Compound  Space group  System  Theory  Mean density of states in a window of roughly ±0.4 eV centred on E$_F$ [states/eV per atom]  Spin polarization around the Fermi energy [%]  Total spin magnetic moment of the cell [μB]  Maximum local spin moment [μB]
orthorhombic manganese cobalt phosphide MnCoP  Pnma  S on the P site, x_S = 25%  DFT (PBEsol)  0.547  -28.47  11.38  2.542